At the HISS level, Ta on Zr's site in monoclinic ZrO2 [P21/c] (net spin 0 μB at charge +1 and 1 μB at charge 0) (remark: this method missed its lab check) shows a transition level above valence band (+1/0) of 5.12 eV and a transition level below conduction band (+1/0) of 1.02 eV.